Rb₃Ce₂InSe₆ in C2/m, no. 12 was studied in r2SCAN+rVV10, where its electron effective mass equals 1.10 electron masses.

Within r2SCAN+U, Sr₄CuMn₂O₉ in P1, no. 1 is found to have an electrons per atom (filled shells, Cu 3d) of 9.2, a band centre from the valence band top (filled shells, Cu 3d) of -3.65 eV, an electrons per atom (filled shells, Mn 3d) of 4.8, a band centre from the valence band top (filled shells, Mn 3d) of -3.88 eV, an electrons per atom (filled shells, O 2p) of 5.1 and a band centre from the valence band top (filled shells, O 2p) of -2.40 eV.